{"compound": "Sr-Pd-Ag compound Sr5Pd2Ag", "space_group": "Fmmm", "method": "MGGAC", "density of states within about 0.4 eV of the Fermi energy [states/eV per atom]": 0.594}
{"compound": "ordered FeGa0.25Al0.75", "space_group": "Pmmm", "system": "Zn_Fe center (next to 6 Al and 2 Ga), 12.5% Zn substitution", "method": "PBEsol+DMFT", "maximum long-time d-shell magnetic moment in the paramagnetic phase [μ_B]": 0.567, "maximum equal-time d-shell moment [μ_B]": 1.760}
{"compound": "ferroelectric LiTaO3", "space_group": "R3c", "system": "Cd substituting for Li, 1 in 8", "method": "r2SCAN", "cell parameter a [Å]": 5.220, "unit-cell edge length c [Å]": 13.80, "avg. dopant–NN distance (6 neighbors) [Å]": 2.348, "volumetric strain based on volume per atom [%]": 3.240}
{"compound": "Br4 Cl2 Li1 Na1 Pb2", "space_group": "P1", "method": "LAK", "remark": "doubtful: it includes the strain energy of another functional's geometry", "heat of formation [eV atom⁻¹]": -1.61}